Computed values

## HgMg₄Te₅(100) surface [I4̄, No. 82], film 20.4 angstroms in thickness
r²SCAN results
mean distance to the nearest neighbour: 2.770 Å
distance between the film's outermost nuclei: 19.47 Å
shortest distance between two atoms: 2.722 Å

## Sn₂Ge₃SeTe₄(010) surface [Cm, No. 8], film 6.3 angstroms in thickness
GGA-PBEsol results
mean distance to the nearest neighbour: 2.707 Å

## matlockite (PbFCl) [P4/nmm, No. 129], (100) surface plane, film 6.1 angstroms in thickness
GGA-PBEsol results
mean distance to the nearest neighbour: 2.581 Å
distance between the film's outermost nuclei: 4.340 Å
shortest distance between two atoms: 2.324 Å

## MnFePdNi(100) surface [Ama2, No. 40], film 4.3 angstroms in thickness
GGA-PBE results
mean distance to the nearest neighbour: 2.433 Å
distance between the film's outermost nuclei: 2.453 Å
shortest distance between two atoms: 2.343 Å

## TaWCO [P3m1], (11-20) surface, 6.1 Å film
GGA-PBE results
mean distance to the nearest neighbour: 2.006 Å
distance between the film's outermost nuclei: 4.804 Å
shortest distance between two atoms: 1.876 Å

## purple gold (AuAl₂), (111) surface plane, film 6.9 angstroms in thickness
r²SCAN results
mean distance to the nearest neighbour: 2.562 Å
distance between the film's outermost nuclei: 4.840 Å
shortest distance between two atoms: 2.547 Å

## InBP₂(112̄0) surface [R3m, No. 160], film 7.4 angstroms in thickness
GGA-PBE results
mean distance to the nearest neighbour: 2.096 Å
distance between the film's outermost nuclei: 6.597 Å
shortest distance between two atoms: 1.923 Å

## HgMgS₂(110) surface [P4/mmm, No. 123], film 8.0 angstroms in thickness
GGA-PBEsol results
mean distance to the nearest neighbour: 2.620 Å
distance between the film's outermost nuclei: 5.618 Å
shortest distance between two atoms: 2.494 Å